compound & theory & remark & Gibbs adsorption energy within the harmonic approximation at 200 °C and 10 Pa [eV] & Gibbs adsorption energy within the harmonic approximation at 300 °C and 10 Pa [eV] & Gibbs adsorption energy within the harmonic approximation at 400 °C and 10 Pa [eV] \\
\hline
MoO$_2$F$_2$ on Mo(111) & RPBE//rev-vdW-DF2 & the same calculation in rev-vdW-DF2 missed its lab check on binding energies & -2.41 & -2.11 & -1.82 \\
Rh(CH$_2$CHCH$_2$)(CO)$_2$ on Rh(111) & optB88-vdW//rev-vdW-DF2 & the same calculation in rev-vdW-DF2 missed its lab check on binding energies & -1.81 & -1.52 & -1.23 \\
SiI$_3$OH/MoSi$_2$(110) (tetragonal phase, Mo/Si-terminated) & optB88-vdW//rev-vdW-DF2 & the same calculation in rev-vdW-DF2 missed its lab check on binding energies & -1.61 & -1.32 & -1.04 \\
NH$_3$ on Ru(10$\bar{1}$5) & r²SCAN+rVV10//rev-vdW-DF2 & the same calculation in rev-vdW-DF2 missed its lab check on binding energies & -0.37 & -0.16 & 0.05 \\
AlH3(N(CH3)3) adsorbed on Al/Ni-terminated NiAl(110) & r²SCAN+rVV10//rev-vdW-DF2 & the same calculation in rev-vdW-DF2 missed its lab check on binding energies & -1.04 & -0.78 & -0.52 \\
CH$_4$ adsorbed on the TiSi$_2$ (131) facet terminated by silicon and titanium (C54 structure, a axis shortest, c axis longest) & optB88-vdW//rev-vdW-DF2 & the same calculation in rev-vdW-DF2 missed its lab check on binding energies & 0.51 & 0.70 & 0.89 \\